* Cu2SnS2Te (space group Imm2): r2SCAN GH 26.58 GPa, VRH-averaged elastic modulus E 70.05 GPa, Poisson's ratio from the Hill-averaged bulk and shear moduli 0.318, longitudinal wave velocity of the polycrystalline aggregate 4.308 km s⁻¹, aggregate shear-wave velocity VS 2.226 km s⁻¹, elastic-constant Debye temperature TD 262.5 K
* Y4C3 (space group I-43d), under an applied pressure of 1.5 GPa: TPSS theoretical Eg (direct) 0.468 eV
* V5Ru4Pt (space group P4/mmm): r2SCAN magnetic moment 0.60 Bohr magnetons per atom
* AuAg6 (space group R-3m), under an applied pressure of 5 GPa: LDA density of electronic states g(E) within roughly 0.2 eV on either side of the Fermi level 0.271 states/eV per atom
* BaSr2RuSb2O6 (space group P3m1), +2% isotropic strain within the (0001) plane: PBEsol volume 16.1 Å^3/atom
* MnPt6In (space group P4/mmm): r2SCAN-L magnetic moment 0.55 Bohr magnetons per atom
* Ru2PtPdNi4 (space group Pmm2), +2% biaxial strain in the (010) plane: PET-OMAD-S (machine-learned potential) volume 12.5 Å^3/atom
* BaIn4GeSi2 (space group P4/mmm): PBEsol (remark: without LO-TO splitting) highest optical phonon frequency at Γ 359 cm^-1
* CaZn3O4 (space group P1): SevenNet-l3i5 (machine-learned potential) volume 13.7 Å^3/atom
* Co4NiPd3 (space group R-3m): EAM (force field) GH 59.12 GPa, VRH-averaged elastic modulus E 159.4 GPa, C11 273.6 GPa, C12 134.1 GPa, C13 116.0 GPa, C33 291.5 GPa
* Na5CuO2Te (space group P4/mmm): WC theoretical E_gap 1.44 eV
* CsIn3 (space group I-4m2): revTPSS theoretical E_gap 0.00 eV
* Zr8Cr (space group I4/mmm): PET-OMat-S (machine-learned potential) volume 21.7 Å^3/atom
* CuAuAgIn (space group F-43m): PBEsol heat of formation -0.04 eV atom⁻¹
* SnCdSeTe (space group P63mc), on the lattice of SnZnSeTe: r2SCAN+rVV10 mean nearest-neighbour distance 2.707 Å, mean distance d_avg of the 3 nearest atoms from the Cd site 2.566 Å
* YCu3P2 (space group P-3m1): r2SCAN bulk modulus K 122 GPa